Calculated properties

Q: What does ωB97X-D3(BJ) give for gaseous VH(vinyl)3⁻ (triplet, rearranged, anion of: hydridotrivinylvanadium)?
A: The shortest V–H distance is 1.727 Å and the shortest V–C distance is 2.086 Å.